Calculated properties

With LDA on r²SCAN+rVV10 geometries, we obtain for a T-phase (P42/nmc) ZrO2 (100) film with 8 layers of metal ions and vacuum on both sides (planes indexed in a 3.6 × 3.6 × 5.2 Å lattice, strained by -3% along both in-plane axes, bare surfaces) (remark: not checked against measurements) an energy of the bulk counterpart under the same strain above the strain-free bulk P21/c phase of 60.7 meV per cation.